DFT results

We ran DFT-r2SCAN on SrCaTi₂SnO₈ (space group #8) (remark: doubtful: the cell and its end members may not have kept one structure) and found that its mixing enthalpy with respect to C2/m Ca₂Ti₂SnO₈ and C2/m Sr₂Ti₂SnO₈ is 6.222 meV/atom.